Simulation summary

- Mg5Zn2O7 (I4/mmm), at 2.5 GPa: rigid-ion Morse (force field) volume 9 Å³ per atom
- Ca2Co2AgAuGe4 (C222): optB86b-vdW (remark: not the ground state) net magnetic moment 0.2 μB per atom
- TiVB4 (Immm): LDA (remark: doubtful: it includes the strain energy of another functional's geometry) formation energy -1.0 eV per atom
- Pb2CdSeSTe (Cm): r2SCAN formation energy -0.6 eV per atom